formula, space group, theory, remark, net moment [μB per atom]
BaCrO3, "P63/mmc, No. 194", DFT (r2SCAN), -, 0.40
Li4B3N3Se2, R32, DFT (r2SCAN), -, 0.00
RbGd(CO3)2, C2/c, r²SCAN+rVV10, the magnetic order is undecided, 0.00
CrMoF6, Fm-3m, DFT-PBE, -, 0.00